Computed values

reaction Al(OH)2(H2O)-OAl(OH)2(H2O) + HO2⁻ (aq, Al-O cleavage, anion O-O bond kept, Al2O3 cluster model), extra explicit waters: 3, etchant: 1 M, path: new group binds to the metal first by ωB97M-V/SMD//B3LYP-D4 (remark: this method missed its lab check; the metal has fewer neighbors than in many solids, so may react far more easily than its film; the metal may hold too few waters; ωB97M-V's barriers on metals are below measured ones; forms with a further bridge, which can be much lower, were left out) -> ΔΔG‡_solv (continuum model, 25 °C) 5.8 kJ mol⁻¹, ZPE correction to the activation free energy at 25 °C -6.8 kJ mol⁻¹, thermal enthalpy part of the Gibbs energy barrier at 25 °C -1.2 kJ mol⁻¹, −TΔS‡ at 25 °C 2.3 kJ mol⁻¹